First-principles data

Formula, Symmetry, System, Theory, Remark, Result
the transition state in the aqueous cleavage of the Si-O bond of Si(CH2CH2CF3)(CH3)2-OSiH3 (a cluster model of a silylated oxide or low-k film) by HF with H3O⁺, -, "3 further explicit waters, etchant at 1 mol/L, its parts already together, direct path with no adduct; at this point: Si-F forms, Si-O breaks and 3 H transfers", B3LYP-D4/C-PCM, -, Si-O distance (bond to the leaving group) 1.891 Å; magnitude of the imaginary frequency 249 cm-1; Si-F distance (forming bond) 2.211 Å; angle between the forming bond and the bond to the leaving group 179 degrees
W on Hf's site near the interface of monoclinic HfO2(001) on amorphous SiO2, -, "interface 2, 1.1 Å deep in monoclinic HfO2, 7 bonds to O", r2SCAN meta-GGA, one site in one model; includes a wider rearrangement of the stack; the same calculation in HSE06 missed its lab check, transition level above valence band of monoclinic HfO2 (-1/-2) 4.37 eV
pristine β-Si3N4(0001), -, "N atom (in C10H29N5Ta; bonded to 2 C and Ta; N-C 1.45 to 1.46 Å, N-Ta 2.06 Å; one of 2 alike) of reacted Ta(NMe2)5 (split into C8H23N4Ta (on N and Si), H (on N) and C2H6N (on Si)), adsorbate coverage of 0.67 per nm²", PBEsol ΔSCF on r2SCAN+rVV10 geometries, "its lab check passed, but had no case like this; the surface is metastable, as it has a lower form; other products may be lower", "core-level N 1s binding energy (from the vacuum level of the adsorbate-free surface, calibrated to one measured line) 404.13 eV; core-level N 1s binding-energy shift (relative to the substrate's own line) 1.32 eV"
C-type Y2O3, -, "point defect Ni_{Y}, charge 0, spin 1/2, on the Y site with 6 O at a mean 2.28 Å, about Ci symmetry", HSE06 hybrid DFT, -, net spin on all the Ni atoms 1.12 electrons; net spin on all the O atoms -0.13 electrons; net spin on all the Y atoms 0.01 electrons
GaP, -, "nearest-neighbor H_{i}–Si_{Ga} pair, charge +1, spin 1/2, about C3v symmetry, nucleus: Ga with 4 P at 2.34 to 2.35 Å, 2.34 Å from the atom with the most spin, mean of 3 alike", HSE06 hybrid DFT, this charge is never the stable one; the isotropic part lacks core polarization, isotropic ⁶⁹Ga hyperfine coupling a -31.4 MHz; axial ⁶⁹Ga hyperfine coupling b (A∥ = a + 2b) -1.59 MHz
gas-phase reaction Ru(tmm)(CO)2 + C6H5OH → RuH(OC6H5)(tmm)(CO)2, -, "second reactant: a molecular model of a phenolic hydroxyl; surface modeled: an oxidised carbon mask, or a resist; tmm: trimethylenemethane", ωB97X-D3(BJ), "a species has a lower, rearranged form; a species is a high-lying triplet, not what would really form", "H-O distance (broken bond, in the product) 2.79 Å; H-O Mayer bond order (broken bond, in the product) 0.00; Ru-H distance (new bond in the product) 1.56 Å; Ru-H Mayer bond order (new bond in the product) 0.87; Ru-O distance (new bond in the product) 2.01 Å; Ru-O Mayer bond order (new bond in the product) 0.54"
SiH2I adsorbed on Si-terminated PtSi(011) (axes b < a < c) precovered with 4.4 PF3 per nm², -, periodic surface cell of 1.58 square nanometres, r2SCAN+rVV10//rev-vdW-DF2, "the same calculation in rev-vdW-DF2 missed its lab check on clean surfaces; the surface itself rearranges; the layer rearranges into a higher form than its reference, and a lower one may exist; an adsorbed state may be short-lived; the layer has a lower arrangement that the search missed; the search may have missed a lower arrangement of the layer", "formation energy (against SiH4(g), HI(g) and H2(g)) -1.57 eV; change in adsorption energy from the clean surface (positive if weaker) 0.41 eV"
α-cristobalite SiO2(101) slab with 4.9 single Si–OH groups per square nanometer of surface, -, "reaction O-SiHMe2* + NH3 → O-SiMe2(NH2)* + H2 (co-reactant's ligand exchange; following O-H* + SiH2Me2 → O-SiHMe2* + H2; the grafted Si is bonded to one O of the surface), computational cell spanning 1.63 nm^2", HSE06-D3(BJ)//r2SCAN+rVV10 with a CCSD(T) cluster correction, not checked against measurements, "adsorption energy before reaction (negative if bound) -0.66 eV; reaction energy (from the separated reactants to the separated products) -0.85 eV; reaction energy (from the separated reactants to the adsorbed products, before desorption) -0.92 eV; desorption energy of the gaseous product 0.07 eV"
"amorphous mixed oxide of indium, gallium and zinc in the atomic proportions 5:1:6", -, "In atom (with a share of the trapped electrons; neighbours O at 2.13, 2.27, 2.27, 2.28 and 2.37 Å; nearest metal Zn at 2.94 Å; 2.2 Å from the defect) at an O vacancy (charge 0; the missing O was bonded to 3 In; nearest metals In at 1.5 Å, In at 2.2 Å, In at 2.6 Å, In at 3.5 Å and Zn at 3.5 Å)", r2SCAN ΔSCF, not checked against measurements; a learned potential made the glass; includes a lasting rearrangement of the glass, core-level In 3d binding-energy shift (relative to its element's mean in the defect-free film) -0.11 eV
the gas-phase insertion MoH2(EtCp)2 + SiF2 → MoH(SiHF2)(EtCp)2, -, -, ωB97X-D3(BJ), -, Hirshfeld charge on the Mo in the product 0.31 e; Hirshfeld charge on the Si in the product 0.26 e
"fluorinated monoclinic HfO2(-111), with 18.3 F per nm²", -, "one impact of a neutral 35 eV Ar atom, incident along the normal, aimed at a point 0.1 Å from the highest atom, which is F, on a line that passes 0.08 Å from F 1.8 Å above the top and 0.69 Å from Hf at the top, slab at 0 K, depths below the host's highest atom, negative above it", r2SCAN molecular dynamics, "one trajectory, not a mean", depth of the projectile (at 82.7 fs) -2.87 Å; depth of the projectile (at 124 fs) -3.22 Å; depth of the projectile (at 166 fs) -3.57 Å
reaction Cu(hfac)(vtms)(g) + 4 O2(g) + 5/3 NH3(g) → Cu(s) + vtms(g) + 5 CO2(g) + 5/6 N2(g) + 6 HF(g), -, "hfac: hexafluoroacetylacetonate, vtms: vinyltrimethylsilane, SiC5H12", ωB97M(2) with measured sublimation enthalpies, the same calculation in ωB97M-V missed its lab check, reaction enthalpy at 298 K -19.15 eV
bare (110) surface of RuO2, -, "ordered monolayer of the phosphonic acid C4H11O3P (R-PO(OH)2 → RPO3H* + H*, R = butyl, H* on a surface anion), Γ = 2.55 molecules nm⁻², 1/cell", BEEF-vdW on rev-vdW-DF2 geometries, not checked against measurements; r2SCAN+rVV10's magnetism here may be an artefact, work function of the uncoated surface 5.78 eV
ordered Hf0.5Zr0.5O2, Pc, "nearest-neighbor V_{O}–W_{Hf} pair, polar orthorhombic phase, Hf and Zr in alternate (001) planes, charge -1, spin 1/2, on the O site with 1 Hf and 2 Zr at a mean 2.11 Å, about C1 symmetry, nucleus: O with 2 Zr at 2.02 to 2.19 Å and 1 Hf at 2.11 Å, 3.56 Å from the atom with the most spin", HSE06 hybrid DFT, this charge is never the stable one; the ground state is unsure, net p spin on the atom (in its PAW sphere) 0.007 electrons
RuAl, Pm-3m, "Ta diffusion via vacancies, from substitutional Ta on the Ru sublattice plus an Ru vacancy, the most stable pair having Ta on an Al site", RPBE on r2SCAN geometries, not checked against measurements; the host rearranges differently round the pair and the lone vacancy, solute-vacancy binding energy (positive if they attract) 0.67 eV
"CO-substituted 1T-HfS2 single layer, CO on the S sublattice, free-standing", -, -, HSE06 hybrid DFT, "the same atoms are lower as another defect; such sites, shapes and spins missed their lab check", net spin moment (charge +2) 0.0 μB; net spin moment (charge +1) 1 μB; net spin moment (charge 0) 0.0 μB; net spin moment (charge -1) 1 μB; net spin moment (charge -2) 0.0 μB
β-Ga2O3, C2/m, "Au on Ga's site, on the Ga site with 6 O neighbours at a mean 2.00 Å, net spin 1 μB at charge +1 and 0 μB at charge 0", HISS, this method missed its lab check, transition level above valence band (+1/0) 2.42 eV; transition level below conduction band (+1/0) 2.97 eV
bare (10-10) surface of wurtzite ZnO, -, "reaction InMe2* → InMe* + Me* (further dissociation; following InMe3 → InMe2* + Me*; the grafted In is bonded to two O of the surface), 1.34 nm² simulation cell", rev-vdW-DF2//r2SCAN+rVV10, not checked against measurements, "reaction energy 0.57 eV; reaction energy (to the product, at the best site found) 0.59 eV"
"amorphous mixed oxide of indium, gallium and zinc in the atomic proportions 10:1:1", -, "In atom (bonded to 5 O; 2.45 Å from the defect) at an O vacancy (charge +2; the missing O was bonded to 3 In and 1 Ga; nearest metals Ga at 2.0 Å, In at 2.3 Å, In at 2.4 Å, In at 2.9 Å and In at 3.5 Å)", r2SCAN meta-GGA, "such values missed their lab check, which had only other elements; a learned potential made the glass; includes a lasting rearrangement of the glass; the sign means little, as η is near 1", quadrupole coupling C_Q of ¹¹⁵In -189 MHz; field-gradient asymmetry η 0.91
a-TiSi2O6, -, "one CO molecule, at rest in the lowest-energy site of one cell, centered 3.06 Å from the nearest atom of the pristine glass, shortest contact C–O 2.88 Å", r2SCAN+rVV10, a learned potential made the glass, Bader charge of the molecule -0.02 e; bond length in the molecule 1.138 Å; largest displacement of an atom of the glass 0.06 Å; strain energy of the glass 0.01 eV
MgAl2O4, Fd-3m, "spinel structure, sheared along [1-10] on (111), with the other stress components free to relax", r2SCAN meta-GGA, past the first instability in r2SCAN, volume change (at 45.5% shear strain) 0.3 %
GeSi3, P-4m2, "Ce on Ge's site, an ordered alloy", DD-RSH-CAM, less sure for a partly filled d or f shell; a charge may not be stable; this method missed its lab check, transition level above valence band (+1/0) 0.35 eV; transition level below conduction band (+1/0) 0.52 eV; transition level above valence band (0/-1) 0.50 eV; transition level below conduction band (0/-1) 0.37 eV
Cu2Al3, P-3m1, "freestanding [2-1-10]-oriented nanowire, 0.47 nm in diameter,, 5-atom Al3Cu2 repeat unit, axial transport at 300 K", RPBE on rescaled r2SCAN geometries, "not checked against measurements; run without spin, though it may be magnetic", ballistic conductance (Fermi level shifted by -0.2 eV) 3.75 G₀; ballistic conductance (Fermi level shifted by -0.1 eV) 2.60 G₀; ballistic conductance (Fermi level shifted by +0.1 eV) 3.93 G₀; ballistic conductance (Fermi level shifted by +0.2 eV) 3.54 G₀
amorphous In-Ga-Zn oxide (In:Ga:Zn = 1:1:2), -, "Zn atom (bonded to 4 O and 1 H; to 4 O without the defect; 1.74 Å from the defect) at an O vacancy holding two H (charge +2; as one H on metal and a hydroxyl; the missing O was bonded to 1 In, 1 Ga and 2 Zn; nearest metals Zn at 2.0 Å, Zn at 2.0 Å, In at 2.2 Å, Ga at 2.4 Å and Zn at 3.4 Å)", HSE06 on r2SCAN geometries, such values missed their lab check; a learned potential made the glass, quadrupole coupling C_Q of ⁶⁷Zn 9.8 MHz
Si-C bond-breaking step in wet etching of low-k OSG (modeled by the Si(OH)2F-CH3 cluster) by HF plus H3O⁺ in water, -, "3 more waters included explicitly, 1 mol dm⁻³ etchant with its components already associated, proceeds associatively", PBE0-D3(BJ)/SMD//B3LYP-D4, this method missed its lab check, "Gibbs energy barrier at 25 °C (largest rise from the reactants or any minimum reached first) 149.6 kJ/mol; log10 of the Eyring rate per bond in s⁻¹ (25 °C, 1 mol/L of preassociated etchant) -13.4"
Mo2C, Pbcn, "point defect Be_{Mo}, rich limits from the elemental reference phases or the onset of spontaneous vacancy formation, neglecting secondary compound phases", RPBE on r2SCAN geometries, not checked against measurements, "solution energy (Mo-rich, Be from bulk Be) 1.24 eV; solution energy (C-rich, Be from bulk Be) 0.97 eV"
surface reaction BH3(ads) + Cl(ads) → BH2(ads) + HCl(ads) on Mo(321) bearing 7.2 preadsorbed Cl per nm², -, periodic surface cell of 1.11 square nanometres, optB88-vdW//rev-vdW-DF2, "the same calculation in rev-vdW-DF2 missed its lab check on clean surfaces' barriers; the layer rearranges into a higher form than its reference, and a lower one may exist; it binds differently on the clean surface", "energy of the transition state less that on the clean surface, both relative to the gas 0.75 eV"
a Si dangling bond (backed by three Si) with added Cl near the interface of HfSiO4 on Si(001), -, "0.7 Å into the Si from interface 1, the upper (001) face of Si against HfSiO4", r2SCAN meta-GGA, "one site in one model; the site was built around H, so may be tight; a lower structure may be missing; not checked against measurements", "passivation reaction energy (negative if exothermic) exchanging atoms with Cl2 molecules (Fermi level at mid-gap of Si) -2.22 eV; passivation reaction energy (negative if exothermic) from HCl, releasing 1/2 H2 (Fermi level at mid-gap of Si) -1.25 eV"
the reaction AlCl3* → AlCl2* + Cl* on Al/Ni-terminated NiAl(110) precovered with 3.0 Me-amd per nm², -, "1.64 nm² cell, Me-amd: N,N'-dimethylacetamidinate", r2SCAN+rVV10//rev-vdW-DF2, the same calculation in rev-vdW-DF2 missed its lab check on clean surfaces' barriers, activation barrier from the adsorbed reactant 0.13 eV
the intermediate in the aqueous oxidation of the Ge-Se bond of GeH2(OH)-SeGeH3 (a cluster model of GeSe) by Br2, -, "3 further explicit waters, etchant at 1 mol/L, multistep oxidation; at this point: with the bond whole", ωB97M-V/SMD//B3LYP-D4, -, Ge-Se Wiberg bond order (bond to the leaving group) 0.80; intrinsic atomic orbital charge on the central Ge 0.91 e; intrinsic atomic orbital charge on the leaving Se 0.04 e
interstitial O near the interface of Al2O3 on GaN(0001), -, "0.0 Å into the GaN from interface 2, the N face, (000-1), of GaN against Al2O3, bonded to 3 Ga at charge +2, bonded to 3 Al at charge -2", HSE06 hybrid DFT, one site in one model; the defect moves or rebonds away from this site; its depth differs with its charge, "net spin moment (charge state +1) 1 μB; length of the O atom's shortest bond, to Ga (charge state +1) 1.936 Å; intrinsic atomic orbital (IAO) charge of the O atom (charge state +1) -0.73 e; largest Hirshfeld spin of one atom, on N (charge state +1) 0.40 μB"
TaN, P-6m2, point defect Cd_{Ta}, optB86b-vdW on r2SCAN geometries, not checked against measurements; a structure wasn't relaxed in its final electronic state, solution energy (against bulk Cd and bulk Ta) 5.36 eV